Calculated properties

* BiInAs2 (space group R3m): r²SCAN density of states within about 0.4 eV of the Fermi level 0.423 states/eV per atom
* Mo₂IrCo (space group P4/mmm): r²SCAN+rVV10 density of states within about 0.4 eV of the Fermi level 0.628 states/eV per atom
* ordered Zr₂Si₀.₅Ge₀.₅ (space group P4/mbm), 2 + 2 superlattice: r²SCAN density of states within about 0.4 eV of the Fermi level 0.484 states/eV per atom
* Zn₃Ir₃Co₂ (space group Pmmm), 1 + 1 superlattice: vdW-DF-cx density of states within about 0.4 eV of the Fermi level 1.237 states/eV per atom, spin polarisation near the Fermi level -37.83 %, largest spin moment on one atom 1.330 μB
* A15 Mo3Si (space group Pm-3n): PBEsol density of states within about 0.4 eV of the Fermi level 0.483 states/eV per atom
* Ti2W4MnCo (space group P-4m2), 1 + 1 superlattice: vdW-DF2 density of states within about 0.4 eV of the Fermi level 0.801 states/eV per atom, spin polarisation near the Fermi level 6.22 %, largest spin moment on one atom 0.496 μB
* VMoWSi₃C₆ (space group P3m1), 2 + 2 superlattice: SCAN density of states within about 0.4 eV of the Fermi level 0.402 states/eV per atom
* ordered NiPdGe₀.₅Si₀.₅ (space group P4mm), 1 + 1 superlattice: WC density of states within about 0.4 eV of the Fermi level 0.475 states/eV per atom
* NbAlCo4 (space group F-43m), 1 + 1 superlattice: r²SCAN density of states within about 0.4 eV of the Fermi level 1.178 states/eV per atom
* LuIrAl2 (space group Cmcm): r²SCAN density of states within about 0.4 eV of the Fermi level 0.492 states/eV per atom
* CdY₃Al₂ (space group P4/mmm): LDA density of states within about 0.4 eV of the Fermi level 0.589 states/eV per atom
* Zr₃Ta₃AlIr (space group R3), 1 + 1 superlattice: BEEF-vdW density of states within about 0.4 eV of the Fermi level 0.770 states/eV per atom